Calculated properties

compound, symmetry, method, result, lab value
ordered Zr0.5Ti0.5S2, Cmmm, DFT-PBEsol, D_calc 3.555 g/cm3; ⟨dNN⟩ 2.426 Å; a-axis lattice constant 8.407 Å; b 8.467 Å; c-axis lattice parameter 3.509 Å; mean distance d_avg of the 3 nearest atoms from the S site 2.467 Å, -
V3HfO8, P-4m2, DFT-PBE, D_calc 5.373 g/cm3; ⟨dNN⟩ 1.935 Å; a-axis lattice constant 3.823 Å; c-axis lattice parameter 9.710 Å; mean distance d_avg of the 6 nearest atoms from the V site 1.943 Å, -
OsZrBa3O7, I4mm, DFT-PBEsol, D_calc 7.519 g/cm3; ⟨dNN⟩ 2.204 Å; a-axis lattice constant 4.065 Å; c-axis lattice parameter 21.53 Å; mean first-shell distance at the Ba site 2.840 Å, -
Ti2SnSrO6, P4/mmm, DFT-PBEsol, D_calc 5.589 g/cm3; ⟨dNN⟩ 2.107 Å; a-axis lattice constant 3.895 Å; c-axis lattice parameter 7.797 Å; mean distance d_avg of the 12 nearest atoms from the Sn site 2.768 Å, -
HfZr3S8, C2/m, DFT-PBEsol, D_calc 5.337 g/cm3; ⟨dNN⟩ 2.532 Å; a-axis lattice constant 14.74 Å; b 4.691 Å; c-axis lattice parameter 6.384 Å; interaxial angle β in the conventional cell 91.90 degrees, -
Cd2MgTeO6, Fm-3m, DFT-PBE, D_calc 6.444 g/cm3; ⟨dNN⟩ 2.101 Å; a-axis lattice constant 7.869 Å; mean distance d_avg of the 12 nearest atoms from the Cd site 2.783 Å, -
MoWV2O8, P-6m2, rev-vdW-DF2, D_calc 6.410 g/cm3; ⟨dNN⟩ 1.996 Å; a-axis lattice constant 2.788 Å; c-axis lattice parameter 19.61 Å; mean distance d_avg of the 3 nearest atoms from the O site 1.996 Å, -
rutile tin dioxide, -, DFT-PBE, D_calc 6.599 g/cm3; ⟨dNN⟩ 2.093 Å; a-axis lattice constant 4.833 Å; c-axis lattice parameter 3.247 Å; mean distance d_avg of the 6 nearest atoms from the Sn site 2.094 Å, "density = 6.99 g/cm³ (cassiterite, gem-quality mineral), a = 4.73, c = 3.18 Å (cassiterite)"